[HISS] a Ge dangling bond (backed by three Ge) near the interface of Al2O3 on Ge(001), 0.7 Å into the Ge from interface 1, the upper (001) face of Ge against Al2O3, total charge 0, reaction: Ge-H + H′2 → Ge-H′ + HH′ (remark: one path at one site in one model; an end point may not be fully relaxed; not checked against measurements): product-state energy referenced to the isolated neutral passivated defect and gaseous H2 = 0.11 eV